First-principles data

## Zr4AuAs(1 0 1) (P4/mcc, #124), t_film = 4.2 Å
DFT (PBEsol) results
work function: 3.77 eV

## TaNb2W2Mo, (100)-oriented film, around 10 Å in thickness, indices relative to the ordered structure's axes, outermost Mo exchanged for Ti
EV93 results
work function: 3.32 eV

## InBiO4(1 0 0) (Cmmm, #65), t_film = 10.2 Å
DFT-LDA results
work function: 7.47 eV

## Y2IrSi(0 1 0) (Amm2, #38), t_film = 8.3 Å
HSE06 hybrid DFT results
work function: 3.50 eV

## Ti2RuNiGe2(1 0 0) (Pmn21, #31), t_film = 11.4 Å
HSE06 hybrid DFT results
work function: 4.35 eV

## Ta8Cr(1 1 0) (I4/mmm, #139), t_film = 13.8 Å
r2SCAN meta-GGA results
work function: 4.86 eV

## RuCo3Cu(11-20) (R3m, #160), t_film = 6.3 Å
r2SCAN meta-GGA results
work function: 4.50 eV

## Hf4Rh3Zn(1 0 0) (I4/mmm, #139), t_film = 11.6 Å
DFT (PBEsol) results
remark: doubtful: the cells may differ in a second way, such as a distortion that only some of them made, so their differences needn't come from the stated change
work function: 4.19 eV

## UNi2P2(1 0 0) (I4/mmm, #139), t_film = 5.6 Å
PBEsol+SOC results
remark: doubtful
work function: 4.06 eV

## HfRhPtIn(1 0 0) (I-4m2, #119), t_film = 4.2 Å
r²SCAN+SOC results
work function: 4.22 eV

## YZrCu2Ga2(11-20) (P-6m2, #187), t_film = 6.4 Å
optB88-vdW results
work function: 4.00 eV

## Cu3Sn, (001)-oriented film, ca. 10 Å thick, outermost tin exchanged for aluminum
DFT (PBEsol) results
work function: 4.61 eV

## ZrNi3Zn2 (P-3m1), (10-10) surface, 3.6 Å film
r²SCAN+rVV10 results
work function: 3.50 eV

## Hf2TiGa2(1 0 0) (P4/mbm, #127), t_film = 10.4 Å
r2SCAN meta-GGA results
work function: 4.01 eV

## Ti2NbC, (100) film, about 10 Å thick (on the ordered crystal's own axes), with Hf for the outermost Ti
r2SCAN meta-GGA results
work function: 3.83 eV

## OsTlOCl4, two-dimensional crystal
r2SCAN meta-GGA results
work function: 6.70 eV

## Y2Pd2Al(1 0 0) (P4/mbm, #127), t_film = 11.1 Å
r²SCAN+SOC results
work function: 3.08 eV

## Pt5In, (010)-oriented film, slab thickness ca. 8 Å, Miller indices {110} referred to the underlying cubic lattice
MS-PBEl results
work function: 5.13 eV

## BaZnAlSi2(1 0 0) (I-4m2, #119), t_film = 6.7 Å
r²SCAN+SOC results
work function: 3.40 eV

## VW8 (I4/mmm), (100) surface, 18.8 Å film
SOGGA results
work function: 4.25 eV

## SnPtO4(1 0 0) (Cmmm, #65), t_film = 9.8 Å
r2SCAN meta-GGA results
work function: 7.38 eV

## TiPdAl(10-10) (P63/mmc, #194), t_film = 7.7 Å
DFT (PBEsol) results
work function: 4.89 eV

## Zr3C2 (R-3m), (11-20) surface, 6.6 Å film
DFT (PBEsol) results
work function: 3.12 eV

## LiMoOsAl (F-43m), (110) surface, 4.3 Å film
vdW-DF-cx results
work function: 3.47 eV